Task: estimate the r2SCAN+rVV10 result for K2CdCl4 in Cmmm.
Answer: net magnetic moment μ 0.00 Bohr magnetons per atom

Q: What does DFT-r2SCAN give for Mn2Pt2Al in No. 139?
A: The net magnetic moment μ is 0.00 Bohr magnetons per atom.

Q: What does DFT-r2SCAN give for MnRuRhAs in P4/nmm?
A: The net magnetic moment μ is 1.24 Bohr magnetons per atom.

Task: estimate the DFT-r2SCAN result for Ca2Rh2As in No. 43.
Answer: net magnetic moment μ 0.00 Bohr magnetons per atom

Task: estimate the DFT-PBE result for LiCdRe3N6 in No. 146.
Answer: net magnetic moment μ 0.00 Bohr magnetons per atom

Q: What does r2SCAN+rVV10 give for Cs2CdBr4 (dicesium cadmium tetrabromide) in No. 62?
A: The net magnetic moment μ is 0.00 Bohr magnetons per atom.

Task: estimate the DFT-r2SCAN result for PaPtSi in No. 194.
Answer: net magnetic moment μ 0.14 Bohr magnetons per atom

Q: What does r2SCAN+rVV10 give for Cs2TlCl3 in No. 164?
A: The net magnetic moment μ is 0.00 Bohr magnetons per atom.

Q: What does DFT-r2SCAN give for HfCu2Zn in Fm-3m?
A: The net magnetic moment μ is 0.00 Bohr magnetons per atom.

Q: What does DFT-PBE give for KClO4 (potassium chlorate(VII)) in No. 63?
A: The net magnetic moment μ is 0.00 Bohr magnetons per atom.

Q: What does DFT-r2SCAN give for Hg2Cd in No. 139?
A: The net magnetic moment μ is 0.00 Bohr magnetons per atom.

Q: What does DFT-r2SCAN give for Na3AlAs2 in No. 72?
A: The net magnetic moment μ is 0.00 Bohr magnetons per atom.